Computed values

güggenite (MgCu2O3), +1% uniaxial deformation along [100], cell otherwise fixed | optPBE-vdW | elastic strain energy: 0.724 meV/atom | axial stress under uniaxial loading (tensile positive): 2.691 GPa
C15b Laves phase MgCu4Sn, -0.75% [001] uniaxial strain | MACE-MPA-0 (machine-learned potential) | elastic strain energy: 0.210 meV/atom | axial stress under uniaxial loading (tensile positive): -0.605 GPa
HfZrCu2Ga2 (P-6m2), +0.5% [0001] uniaxial strain | MACE-MPA-0 (machine-learned potential) | elastic strain energy: 0.126 meV/atom | axial stress under uniaxial loading (tensile positive): 0.497 GPa
W4Ru2CoCu (Amm2), +1% [001] uniaxial strain | r2SCAN (remark: doubtful) | elastic strain energy: 1.380 meV/atom
alpha-Mg2C3, (001)-plane biaxial strain: -2% | r2SCAN | elastic strain energy: 6.605 meV/atom | average of the two in-plane principal stresses (tension taken as positive): -4.146 GPa
AgCuHgGeTe4 (I-4), +0.8% [110] uniaxial strain | optPBE-vdW | elastic strain energy: 0.209 meV/atom | axial stress under uniaxial loading (tensile positive): 0.289 GPa
full-Heusler MnCo2Ge, (111)-plane biaxial strain: -1% | HISS (remark: doubtful) | elastic strain energy: 1.708 meV/atom | average of the two in-plane principal stresses (tension taken as positive): -1.918 GPa
vacancy-ordered double perovskite Cs2TeBr6, +1.5% [001] uniaxial strain | PET-MAD-S 1.6 (machine-learned potential) | elastic strain energy: 0.277 meV/atom | axial stress under uniaxial loading (tensile positive): 0.186 GPa
BaSnF6 (Fm-3m), (111)-plane biaxial strain: +0.8% | r2SCAN | elastic strain energy: 0.098 meV/atom | average of the two in-plane principal stresses (tension taken as positive): 0.153 GPa
Mg6Pd2AlGa (Pmm2), -1% [010] uniaxial strain | PBEsol (remark: doubtful) | elastic strain energy: 0.653 meV/atom
PbZn3SSe3 (Pmm2), +1.5% [010] uniaxial strain | r2SCAN | elastic strain energy: 0.411 meV/atom | axial stress under uniaxial loading (tensile positive): 0.327 GPa
LaAuGa6 (P4/mmm), -3% biaxial strain in the (001) plane | PET-OMAD-S (machine-learned potential) | elastic strain energy: 6.510 meV/atom | average of the two in-plane principal stresses (tension taken as positive): -1.719 GPa